{"formula": "kotulskite (PdTe)", "xc": "SOGGA", "electronic DOS in a window of about ±0.2 eV centered on the Fermi energy [states/eV per atom]": 0.498, "mean magnitude of the group velocity on the Fermi surface [10⁵ m/s]": 5.968}
{"formula": "Ta2W3C5", "sg": "P-6m2", "xc": "vdW-DF-cx", "electronic DOS in a window of about ±0.4 eV centered on the Fermi energy [states/eV per atom]": 0.421}
{"formula": "(101) Nb4VRu surface", "sg": "P4/mmm", "case": "9.0 Å film", "xc": "BLYP", "work function [eV]": 3.30}
{"formula": "TiMo3", "sg": "Cmmm", "xc": "PET-OMAD-S (machine-learned potential)", "mean atomic volume [A^3/atom]": 15.3}
{"formula": "Nb4MoS10", "sg": "R3m", "case": "neutral Nb vacancy (site 4 of 4), 45-atom cell, from the pure elements", "xc": "HSE06+D3(BJ)", "remark": "doubtful: it includes the strain energy of another functional's geometry", "formation energy [eV]": 5.88}
{"formula": "In3Ga2Sb5", "sg": "I-4m2", "xc": "r²SCAN", "unit-cell edge length a [Å]": 4.515, "lattice parameter c [Å]": 32.00, "crystallographic density D_x [g cm⁻³]": 5.563, "mean distance to the closest neighbouring atom [Å]": 2.743, "minimum distance between any two atoms [Å]": 2.695}
{"formula": "AlBN2", "sg": "P3m1", "xc": "PBEsol", "mean atomic volume [A^3/atom]": 8.2}
{"formula": "PtNiGe", "sg": "P4/nmm", "case": "neutral nickel vacancy, 24-atom cell", "xc": "AM05", "electronic DOS in a window of about ±0.4 eV centered on the Fermi energy [states/eV per atom]": 0.239}